When beta-Ag2Te is calculated with revPBE+D3, the E_form is 0.0 eV/atom. Experimentally, it has a formation enthalpy of -0.129 eV/atom (298 K).